DFT results

TaWMoAs₃ [R3, no. 146] by DFT (PBEsol) => lowest optical phonon at the zone centre (negative if imaginary) 119.2 cm⁻¹, resistivity from phonons at 300 K (in the basal plane) 26.93 μΩ cm, resistivity from phonons at 300 K (along c) 12.92 μΩ cm, electron-phonon coupling constant λ 0.323, electrons' mean free path at 300 K 6.201 nm
CdGa2S4 [P-42m] by HSE03 => computed band gap 2.62 eV; vs experiment: CdGa2S4 (defect chalcopyrite, I-4): band gap = 3.44 eV (298 K)
SiS₂ [P3₂21, no. 154] by N12-SX => computed smallest direct gap 3.800 eV
LuScS₂Br₂ [Pmm2, no. 25] by PET-OMAD-S+D3(BJ) (machine-learned potential) => volume 24.4 Å³/atom
Au₂Ga₂SeTe₃ [C2, no. 5] by revPBE0+SOC => volume 29.0 Å³/atom
YTiSb [P4/nmm] by PET-MAD-S 1.6 (machine-learned potential) => volume 23.5 Å³/atom
Bi₂Br₄ICl [Cm, no. 8] by rVV10 => volume 36.4 Å³/atom
Ba₄CoCuO₆ [C2/m, no. 12] by PET-OMat-S (machine-learned potential) => volume 18.2 Å³/atom
BaMg3O4 [Pm-3m] by DFT (PBEsol) (remark: doubtful: two programs disagree under PBEsol) => highest zone-centre vibration of the computed cell 556.1 cm⁻¹
SrMnGe [P4/nmm] by PBEsol+DMFT => largest lasting moment of a d shell in the paramagnet 2.567 μB, largest instantaneous moment of a d shell 3.003 μB
Ga₄Al₃NP₆ [R3m, no. 160] by PET-MAD-S 1.6 (machine-learned potential) => lowest optical phonon at the zone centre (negative if imaginary) 45.89 cm⁻¹
Al₃B₂As₅ [R3m, no. 160] by DFT (r2SCAN) (remark: doubtful: the k-mesh, or the interpolation on it, may be too coarse) => lattice thermal conductivity along the c axis at 300 K 25.64 W/(m K)